- orthorhombic Tl₂HfO₃ (space group Pnma, no. 62): r2SCAN+rVV10 cell volume per atom 20.8 Å3/atom
- monoclinic Ga₂TaSbO₈ (space group P2/c, no. 13): HSE calculated energy gap 4.18 eV
- monoclinic WMo₂O₈ (space group C2/m, no. 12): r2SCAN+U+rVV10 modulus of rigidity 34 GPa, Young's modulus (Y) 78 GPa
- rhombohedral GaVO₂ (space group R3̄m, no. 166), (011̄5) surface plane: r²SCAN surface energy γ 1.09 J m⁻²